At the HSE06 level, interstitial H in diamond cubic Si (Fd-3m) (charge 0, spin 1/2, about D3d symmetry, nucleus: Si with 4 Si at 2.35 to 2.36 Å, 4.15 Å from the atom with the most spin, mean of 6 alike) (remark: this charge is never the stable one; probably depends on the cell's size; the isotropic part lacks core polarization) shows a weakest principal silicon-29 hyperfine coupling of -6.50 MHz, an intermediate-magnitude principal value of the ²⁹Si hyperfine tensor of -6.51 MHz and a ²⁹Si HF tensor principal value Aii (largest in magnitude) of -6.69 MHz.